Computed values

bare molybdenum(110), tetrakis(dimethylamido)zirconium adsorbed, 1.12 nm² cell, gas at 10 Pa by transition-state theory on r2SCAN+rVV10 (remark: crowded by its periodic images) => log10 of the equilibrium fractional coverage by the intact molecule at 250 °C, ignoring reactions 0.0
alpha-Al2O3 (R-3c), Bi on Al's site, neutral, 1e20 defects/cm³ by r2SCAN + T-matrix and Boltzmann transport (remark: this method missed its lab check) => mode-averaged phonon-defect scattering rate at 2 THz with only the interatomic force constants (IFCs) perturbed 0.72 ns⁻¹, mode-averaged phonon-defect scattering rate at 3 THz with only the interatomic force constants (IFCs) perturbed 3.9 ns⁻¹, mode-averaged phonon-defect scattering rate at 4 THz with only the interatomic force constants (IFCs) perturbed 14 ns⁻¹, mode-averaged phonon-defect scattering rate at 6 THz with only the interatomic force constants (IFCs) perturbed 150 ns⁻¹, mode-averaged phonon-defect scattering rate at 8 THz with only the interatomic force constants (IFCs) perturbed 180 ns⁻¹, mode-averaged phonon-defect scattering rate at 12 THz with only the interatomic force constants (IFCs) perturbed 200 ns⁻¹
HfSi (111) surface (Pnma), outer planes as cut: Hf/Si/Hf/Si at depths of 0.0/0.3/0.4/1.1 Å, axes: 6.9 × 3.8 × 5.2 Å by RPBE//rev-vdW-DF2 (remark: not checked against measurements) => workfunction 3.46 eV
amorphous SiO₂ surface with 4.1 OH nm⁻², etch step (*O)SiF3 + HF(g) → *OH + SiF4(g) (HF breaking the last Si-O back bond; once the site has reacted with 2 HF), at a site where one Si atom starts bonded to F at 1.57, F at 1.57, F at 1.57, O at 1.59 Å, 1.45 nm² cell by ωB97M-V//r2SCAN+rVV10 (remark: not checked against measurements; one patch of a glass that a learned potential made; one site of one small amorphous model; the surface is metastable, as it has a lower form) => binding energy of the reactant on the surface before reaction (negative if bound) -0.71 eV, ΔEr from isolated reactants to desorbed products 0.07 eV, reaction energy from the separated reactants to the separated products, at the best site found -0.11 eV, ΔE from separated reactants to adsorbed products, prior to desorption -0.31 eV
HCOOH adsorbed on hydroxylated anatase TiO2(001), with 4.7 terminal OH per nm², coverage 0.78 per nm², intact by r2SCAN+rVV10 (remark: not checked against measurements; the real surface's reconstruction is left out) => adsorption energy (negative if bound) -0.89 eV
hydrogen interstitial in melt-quenched amorphous InGaZnO₄ (3 K/ps) by r2SCAN + transition-state theory (remark: a learned potential made the glass; the activation energy is too high, to judge by measurements) => inter-sample standard deviation of the diffusivity activation energy, charge state +1, between 100 and 400 °C 0.17 eV
SiCl₄ adsorbed on the fluorinated m-ZrO₂(-111) surface with a surface F density of 18.0 nm⁻², coverage 0.75 per nm², intact by r2SCAN+rVV10 (remark: the surface is metastable, as it has a lower form) => smallest interatomic distance between non-bonded adsorbate Cl and surface Zr atoms 3.76 angstrom, largest Δr(Si–Cl) upon adsorption 0.019 angstrom
Pt adatom on Co(0001), unreacted with the surface by r2SCAN+rVV10 (remark: this method missed its lab check) => adsorption energy relative to the isolated gas-phase atom (positive = exothermic) 5.37 eV
am-In₂O₃, O atom (bonded to 4 In at 2.15 to 2.17 Å), defect-free, quenched sample 4 by HSE06 on r2SCAN geometries (remark: such values missed their lab check; a learned potential made the glass) => ¹⁷O quadrupole coupling constant (C_Q) -2.09 MHz
polar orthorhombic (Pca21) Hf₀.₅Zr₀.₅O₂ with Al on 12.5% of the cation sites and Ta on 12.5% of the cation sites, stress-free, one quasi-random Hf12Zr12Al4Ta4O64 cell, single domain, axis 1 the long one and 3 along the polarization as counted from fluorite by r2SCAN+rVV10 (remark: not checked against measurements; functionals disagree widely) => piezoelectric modulus e33 -2.08 C/m2
gas-phase reaction WO2Cl2 → WOCl2 + O by r2SCAN+rVV10//PBE0-D3(BJ) (remark: not checked against measurements; a ground state's spin is unsure) => molar reaction enthalpy at 298 K 703.3 kJ mol⁻¹
gaseous IrMeCl2, name: dichloro(methyl)iridium by CCSD(T)//ωB97X-D3(BJ) (remark: not checked against measurements; a ground state's spin is unsure) => IE_ad 9.37 eV
reaction SiH₂N(CH₃)₂* → N(CH₃)₂* + SiH₂* on Ni-terminated δ-Ni₂Si(100) (axes b < a < c) by r2SCAN+rVV10//rev-vdW-DF2 (remark: the same calculation in rev-vdW-DF2 missed its lab check) => energy barrier for the surface reaction from the adsorbed initial state 1.33 eV
gas-phase EI fragmentation CF₃CF=CH₂ + e⁻ → [CF₃CCH₂]⁺ + F + 2e⁻, parent molecule: 2,3,3,3-tetrafluoropropene by ωB97M-V//ωB97X-D3(BJ) => thermodynamic threshold energy at 0 K 14.43 eV
gas-phase reaction SbH2(NEt2) → SbH + HNEt2 by PBE0-D3(BJ) (remark: not checked against measurements; the products need a change of spin) => ΔH^‡(298 K), single step 153.3 kJ mol⁻¹, ΔS‡ (298 K, 1 bar), one step -2 J/(mol K)
OH-terminated amorphous Ta₂O₅ (4.7 OH nm⁻²), band of the bend of OH bonded to two Ta (the higher in wavenumber of 2 such; one mode per cell), 1.3 nm² cell by rev-vdW-DF2 (remark: not checked against measurements; one small patch, and a learned potential made the glass) => infrared intensity I⊥ (per cell, field perpendicular to the surface plane) 6.4 km/mol
the gas-phase reaction HF + SiH(NH2)3 → H2 + SiF(NH2)3, second reactant: a molecular model of a hydride on nitride; surface modeled: silicon nitride by transition-state theory with Eckart tunneling on PW6B95-D3(BJ)//ωB97X-D3(BJ) (remark: not checked against measurements) => log10 rate constant (cm3 molecule-1 s-1, 100 °C, high-P limit) -24.7, log10 rate constant (cm3 molecule-1 s-1, 200 °C, high-P limit) -22.4, log10 rate constant (cm3 molecule-1 s-1, 300 °C, high-P limit) -20.9, log10 rate constant (cm3 molecule-1 s-1, 400 °C, high-P limit) -19.8
gas-phase DEA channel ZrF₄(thf) + e⁻ → F⁻ + ZrF₃(thf), thf: tetrahydrofuran by B2GP-PLYP-D3(BJ)//ωB97X-D3(BJ) (remark: not checked against measurements) => thermodynamic threshold energy at 0 K 3.42 eV
vacuum-separated Hf₀.₅Zr₀.₅O₂ (101) slab containing 8 cation planes and constructed from the non-centrosymmetric orthorhombic structure (space group Pca2_1), polar axis c, Hf and Zr in alternate planes, with 5 H2O taken up on each face per 37 Å² cell by r2SCAN+rVV10 (remark: not checked against measurements) => E(parent bulk) − E(monoclinic P21/c bulk) 38.7 meV per cation
one Ir atom on free-standing graphene with a divacancy whose 4 rim atoms are each terminated by one H by RPBE on r2SCAN+rVV10 geometries (remark: the same calculation in r2SCAN+rVV10 missed its lab check) => ETS − E_free atom for penetration through the sheet -1.45 eV, energy at the top of the pass-through path measured from the adatom state on the pristine monolayer -0.80 eV
gas-phase ion-pair formation e⁻ + GaH2(OSiMe3) → GaH2⁺ + OSiMe3⁻ + e⁻ by B2GP-PLYP-D3(BJ)//ωB97X-D3(BJ) (remark: not checked against measurements) => thermodynamic threshold energy at 0 K 8.89 eV
Ir(cyclo[CCHCHCHCH]) on the Ir(211) surface by RPBE//rev-vdW-DF2 (remark: the same calculation in rev-vdW-DF2 missed its lab check) => E_form (ref. Ir(s), CH₄(g), H₂(g)) 5.99 eV
the gas-phase ion-pair formation e⁻ + WFCl4 → WCl4⁺ + F⁻ + e⁻ by ωB97M-V//ωB97X-D3(BJ) (remark: not checked against measurements) => thermodynamic threshold energy at 0 K 9.15 eV
HfN (Fm-3m), Zn diffusion via vacancies, on Hf's site, paired with a vacancy of Hf by r2SCAN meta-GGA => net Bader charge of the Zn atom in the transition state 0.99 e, μ(Zn) at the transition state 0.0 Bohr magnetons, defect relaxation volume in the saddle-point configuration 3.0 Å³, closest Zn-N contact in the saddle-point configuration 2.01 angstrom
a-In–Ga–Zn–O with cation ratio In:Ga:Zn = 10:1:1, O atom (bonded to 4 In; 3.59 Å from the defect) at an O vacancy holding one H (charge -1; as H on metal; the missing O was bonded to 4 In; nearest metals In at 2.2 Å, In at 2.2 Å, In at 2.2 Å, In at 2.3 Å and In at 3.6 Å) by HSE06 on r2SCAN geometries (remark: such values missed their lab check; a learned potential made the glass; it may ionize in a larger cell; metals trap two of the electrons, and in HSE06 such forms are almost never as stable as charge +1) => ¹⁷O quadrupole coupling constant (C_Q) -1.65 MHz
bare Ru(0001), reaction HfCpCl3 → C5H4Cl3Hf* + H* (by C-H scission; HfCpCl3 = trichloro(cyclopentadienyl)hafnium) at a full inhibitor layer of aniline (bound by aniline → C6H6N* + ½ H2; 1.9 per nm²), 1.57 nm² cell by r2SCAN+rVV10 (remark: not checked against measurements) => energy of the transition state with respect to the separated reactants -1.44 eV, reaction barrier from the adsorbed state 1.12 eV, increase in TS energy caused by the inhibitor, relative to the uninhibited surface, each at its best site 1.07 eV, energy of the adsorbed products relative to the separated reactants -1.95 eV
BN (F-43m), vacancy of B next to a vacancy of N, in its lowest form at each charge by r2SCAN meta-GGA (remark: not checked against measurements) => E(1-/2-) - E_VBM 2.37 eV, dε(-1/-2)/dP, referenced to the VBM 6 meV/GPa, pressure dependence of the (-1/-2) level depth below EC, d(EC − ET)/dP -2 meV/GPa
monolayer CdBr₂ on monolayer InSe (parallel, AbbA CaB stacking), sites lettered from the bottom, anions in capitals, strained to a common lattice by rev-vdW-DF2 with spin-orbit coupling (remark: not checked against measurements) => valence band maximum with respect to the top-side vacuum level, at 0.26 of the Γ→K distance -6.043 eV, fraction of the VBM state localized on layer 1 from the bottom 94 %, fraction of the VBM state localized on layer 2 from the bottom 6 %, Γ-valley conduction band edge Ec relative to the vacuum level on the upper side -4.651 eV, CBM weight on layer 1 from the bottom 74 %, CBM weight on layer 2 from the bottom 26 %
ZrO₂ in the tetragonal P42/nmc phase with 6.25% cerium substitution on the cation sublattice, clamped to the polar phase's (001) plane at -1% biaxial strain, in its own lowest orientation, one quasi-random Zr30Ce2O64 cell by HSE06 on r2SCAN+rVV10 geometries (remark: not checked against measurements) => calculated band gap (counting any defect levels) 4.33 eV
gaseous BCl2(OSiH3), name: dichloro(siloxy)borane by binary-encounter-Bethe (BEB) theory on Hartree-Fock orbitals with an ωB97M-V threshold (remark: not checked against measurements) => total electron-impact ionization cross section at 100 eV 12.0 Å², total electron-impact ionization cross section at 200 eV 9.50 Å², total electron-impact ionization cross section at 500 eV 5.54 Å², total electron-impact ionization cross section at 1000 eV 3.34 Å²
aqueous Si-O scission with HF as the etching species (SiF₃-OSi(OH)₃ cluster for SiO₂), 3 further explicit waters, etchant at 1 mol/L, associative path by r2SCAN-D4/SMD//B3LYP-D4 (remark: this method missed its lab check) => free energy of the pre-reaction complex with respect to the isolated reactants at 25 °C 13.3 kJ mol⁻¹, free energy of TS1 (Si–F formation with H transfer) relative to the isolated reactants at 25 °C 19.2 kJ mol⁻¹, G_rel of the 1st intermediate (adduct, T = 25 °C, referenced to separated reactants) -13.4 kJ mol⁻¹, ΔG_TS2 (Si-O bond forming + H transfer, T = 25 °C, relative to the free reactants) 14.8 kJ mol⁻¹, G_rel of intermediate 2 (adduct, 25 °C, reference: reactants at infinite separation) 10.8 kJ mol⁻¹, Int3 adduct free energy vs. free reactants (25 °C) -7.5 kJ mol⁻¹
ε-Cu₃Sn (Pmmn), r2SCAN structure, axes a < c < b by r2SCAN + Boltzmann transport with a constant relaxation time (remark: this method missed its lab check on Hall coefficients for a constant mean free path) => ordinary RH (B ∥ a, B → 0, 295 K) 0.170 ×10⁻¹⁰ m³/C, ordinary Hall coefficient for B ∥ b and ωcτ ≪ 1 at 295 K (RH < 0 for electrons) 0.505 ×10⁻¹⁰ m³/C, ordinary part of the weak-field Hall coefficient at 295 K for H//c (RH < 0 if electron-like) 1.16 ×10⁻¹⁰ m³/C, ordinary Hall coefficient R0 in the weak-field limit at 295 K, averaged over directions (negative for electron-like carriers) 0.613 ×10⁻¹⁰ m³/C